{"formula": "HfNbCN", "sg": "R3m", "case": "Zr substituting for Nb, 1 in 7", "xc": "SevenNet-l3i5 (machine-learned potential)", "substitution energy [eV]": -1.13}
{"formula": "MoN2V", "sg": "P-3m1", "case": "W atom occupying a Mo lattice site (site 2 of 2), 1 in 8", "xc": "AM05", "remark": "doubtful: it includes the strain energy of another functional's geometry", "substitution energy [eV]": 0.28}
{"formula": "fluorite-type cobalt disilicide", "case": "Zn atom occupying a Co lattice site, 1 in 8", "xc": "PET-OMat-S (machine-learned potential)", "substitution energy [eV]": 2.32}
{"formula": "CNbTi", "sg": "P3m1", "case": "Zr atom occupying a Nb lattice site, 1 in 9", "xc": "DFT-PBE", "substitution energy [eV]": 0.12}
{"formula": "NbWS2Se2", "sg": "P-6m2", "case": "Te substituting for Se, 1 in 8", "xc": "SevenNet-l3i5 (machine-learned potential)", "remark": "doubtful: it includes the strain energy of another functional's geometry", "substitution energy [eV]": 0.79}
{"formula": "Cd2MgO6Zn3", "sg": "P3m1", "case": "Ag atom occupying a Cd lattice site (site 2 of 2), 1 in 6", "xc": "DFT-PBE", "remark": "doubtful", "substitution energy [eV]": 2.55}
{"formula": "HfNbS6Sn", "sg": "P3m1", "case": "Ti atom occupying a Hf lattice site, 1 in 4", "xc": "MACE-MPA-0 (machine-learned potential)", "remark": "doubtful: it includes the strain energy of another functional's geometry", "substitution energy [eV]": 0.94}
{"formula": "Al5Mo", "sg": "P-1", "case": "Ge atom occupying an Al lattice site (next to 9 Al and 3 Mo), 1 in 30", "xc": "DFT-r2SCAN", "substitution energy [eV]": 1.02}
{"formula": "Mo2S3Se", "sg": "P-1", "case": "Fe atom occupying a Mo lattice site (next to 4 S and 2 Se), 1 in 8", "xc": "PBE+D3(BJ)", "substitution energy [eV]": 2.59}
{"formula": "CSi5", "sg": "P-6m2", "case": "As atom occupying a Si lattice site (site 5 of 5), 1 in 30", "xc": "SevenNet-0 (machine-learned potential)", "substitution energy [eV]": -0.35}
{"formula": "C5Si4Sn", "sg": "P3m1", "case": "Ga atom occupying a Sn lattice site, 1 in 4", "xc": "RPBE", "remark": "doubtful: it includes the strain energy of another functional's geometry", "substitution energy [eV]": -1.34}
{"formula": "rhombohedral CsGeBr3", "sg": "R3m", "case": "In substituting for Ge, 1 in 7", "xc": "SCAN", "remark": "doubtful: it includes the strain energy of another functional's geometry", "substitution energy [eV]": -0.34}
{"formula": "AlInP2", "sg": "P-4m2", "case": "Sn atom occupying an Al lattice site, 1 in 8", "xc": "MACE-MPA-0 (machine-learned potential)", "substitution energy [eV]": 1.37}
{"formula": "L12 trinickel silicide", "case": "Ag atom occupying a Ni lattice site, 1 in 24", "xc": "DFT-PBEsol", "substitution energy [eV]": 1.73}
{"formula": "Ge2N4Si", "sg": "I-42d", "case": "B atom occupying a Ge lattice site, 1 in 8", "xc": "DFT-PBE", "remark": "doubtful: it includes the strain energy of another functional's geometry", "substitution energy [eV]": 0.12}
{"formula": "MoSeTe", "sg": "P-3m1", "case": "S substituting for Se, 1 in 8", "xc": "PET-OMAD-S+D3(BJ) (machine-learned potential)", "substitution energy [eV]": -0.48}
{"formula": "InPd2Sr2", "sg": "P-1", "case": "Sn atom occupying an In lattice site, 1 in 6", "xc": "DFT-PBEsol", "substitution energy [eV]": -0.46}
{"formula": "MoS3SeV", "sg": "P3m1", "case": "Sc atom occupying a vanadium lattice site, 1 in 4", "xc": "SevenNet-l3i5 (machine-learned potential)", "remark": "doubtful: it includes the strain energy of another functional's geometry", "substitution energy [eV]": -0.45}
{"formula": "MgO2Zn", "sg": "P-4m2", "case": "Al atom occupying a Zn lattice site, 1 in 8", "xc": "SevenNet-0+D3(BJ) (machine-learned potential)", "substitution energy [eV]": -2.79}
{"formula": "chromium silicon telluride (CrSiTe3)", "case": "Ag atom occupying a Cr lattice site in a sheet, 1 in 6", "xc": "DFT-r2SCAN", "remark": "doubtful", "substitution energy [eV]": 1.84}
{"formula": "silicon carbide (SiC)", "sg": "Cmc2_1", "case": "B atom occupying a C lattice site (site 1 of 2), under +2% of biaxial strain in the (11-20) plane, 1 in 16", "xc": "DFT-PBEsol", "substitution energy [eV]": 1.86}
{"formula": "Mo2SSeTe2", "sg": "P3m1", "case": "In substituting for Mo (next to 3 S and 3 Te), 1 in 8", "xc": "MACE-MPA-0 (machine-learned potential)", "remark": "doubtful: it includes the strain energy of another functional's geometry", "substitution energy [eV]": 2.67}
{"formula": "lithium fluoride (LiF)", "case": "Ag atom occupying a Li lattice site, 1 in 16", "xc": "DFT-PBEsol", "substitution energy [eV]": 5.59}
{"formula": "Ge7Si3", "sg": "Cm", "case": "Sb atom occupying a Ge lattice site (site 1 of 7), 1 in 21", "xc": "DFT (LDA)", "substitution energy [eV]": 1.01}
{"formula": "MoSSe", "sg": "Cm", "case": "P substituting for S (site 4 of 4), 1 in 8", "xc": "PBE+D3(BJ)", "substitution energy [eV]": 1.59}
{"formula": "F6K2MgZn", "sg": "I4/mmm", "case": "Cs atom occupying a K lattice site, 1 in 6", "xc": "MACE-MPA-0 (machine-learned potential)", "substitution energy [eV]": 0.60}
{"formula": "Mg2S3Te3Zn4", "sg": "Cm", "case": "Ga atom occupying a Zn lattice site (next to 1 S and 3 Te), 1 in 12", "xc": "DFT-PBEsol", "substitution energy [eV]": 1.14}
{"formula": "NiSi2Ti", "sg": "Pmm2", "case": "In atom occupying a Si lattice site (site 1 of 2), 1 in 16", "xc": "PET-MAD-S 1.6 (machine-learned potential)", "substitution energy [eV]": 1.13}
{"formula": "CSiSn2", "sg": "P-4m2", "case": "Ga atom occupying a Sn lattice site, 1 in 16", "xc": "PET-MAD-S 1.6 (machine-learned potential)", "substitution energy [eV]": -0.42}
{"formula": "tungsten sulfoselenide (WSeS)", "sg": "P-6m2", "case": "P atom occupying a S lattice site, 1 in 8", "xc": "PET-MAD-S 1.6+D3(BJ) (machine-learned potential)", "substitution energy [eV]": 1.47}
{"formula": "BC2N", "sg": "P222_1", "case": "O atom occupying a N lattice site, under -0.8% of biaxial strain in the (010) plane, 1 in 8", "xc": "DFT-PBEsol", "substitution energy [eV]": 1.28}
{"formula": "Ge4SSe2Te", "sg": "R3m", "case": "As substituting for Se (site 1 of 2), 1 in 8", "xc": "vdW-DF2", "remark": "doubtful: it includes the strain energy of another functional's geometry", "substitution energy [eV]": 1.59}